(101) intermetallic Zr5MoRh4 surface (space group P4/mmm, tetragonal), 12.9 Å film | HSE12s | work function 3.9 eV
scandium ruthenium silicide Sc4Ru3Si (space group P4/mmm, tetragonal), (110) surface, 6.9 Å film | r²SCAN | work function 4.3 eV
(001) intermetallic LaRuSn surface (space group C2/m, monoclinic), 5.0 Å film | GGA-PBEsol | work function 2.8 eV
hafnium selenide Hf3Se2, neutral Vac_Hf center (8-fold site) in a sheet, 20-atom cell | HSE (remark: doubtful) | work function 4.3 eV
(0001) intermetallic Ag4Cu surface (space group R-3m, rhombohedral), 11.4 Å film | DFT-LDA | work function 4.9 eV
(100) intermetallic Ta2AuAl surface (space group I4/mmm, tetragonal), 7.8 Å film | r2SCAN+SOC | work function 4.2 eV
Ge11C (space group C2), (100) surface, 4.1 Å film | r²SCAN (remark: doubtful) | work function 4.7 eV
aluminum hafnium zirconium carbide Al4HfZr2C6 (space group R-3m, rhombohedral), (0001) surface, 16.3 Å film | HSE | work function 4.6 eV
intermetallic TiNiAl2, (001) thin film, about 12 Å thick (on the ordered crystal's own axes) | HSE | work function 4.0 eV
Mo3InS3 (space group P63/m), (0001) surface, 8.8 Å film | r²SCAN | work function 4.6 eV
(110) intermetallic Ru2PtCuAl2 surface (space group P4/mmm, tetragonal), 6.4 Å film | HSE | work function 4.8 eV
titanium nitride Ti6N5 (space group C2/m, monoclinic), (110) surface, 12.8 Å film | BEEF-vdW | work function 3.5 eV
La3Pd6Zn2Al (space group P-3m1), (10-10) surface, 14.7 Å film | WC | work function 3.6 eV
Hf3Si2 (space group P4/mbm), (101) surface, 4.8 Å film | r²SCAN | work function 3.7 eV
gold indium germanide Au8In2Ge (space group Immm, orthorhombic), (001) surface, 5.9 Å film | GGA-PBEsol | work function 4.7 eV
(10-10) intermetallic Y3Pt2AuZn3 surface (space group P-62m, hexagonal), 12.6 Å film | r2SCAN+SOC | work function 3.4 eV